crystal  case  method  remark  highest zone-center phonon frequency [cm⁻¹]
C49 HfGe2  uniaxial [001] strain of +2%  r²SCAN  without LO-TO splitting  227